Simulation summary

formula & system & theory & remark & -1/-2 CTL referenced to the 4H-SiC VBM [eV] & -1/-2 charge-transition level with respect to the 4H-SiC CBM, positive below it [eV] & (-1/-2) charge transition level above the a-SiO$_2$ VBM [eV] & trap depth below the conduction band of amorphous SiO$_2$, -1/-2 transition [eV] \\
\hline
C vacancy close to the SiO$_2$/4H-SiC interface, SiO$_2$ covering both polar faces of the 4H-SiC & 3.8 Å into the 4H-SiC from interface 1, the Si face, (0001), of 4H-SiC against SiO2, at a site bonded to 4 Si & HSE06 hybrid DFT & one site in one model; this method missed its lab check & 2.63 & 0.51 & 4.75 & 2.72 \\